First-principles data

We ran DFT (PBEsol) on GaAl2B3P6 (P3m1) and found that its elastic Debye temperature θ$_{D}$ is 643.6 K. When In2GaSb3 (Cc) is calculated with DFT (PBE), the elastic Debye temperature θ$_{D}$ is 203.8 K.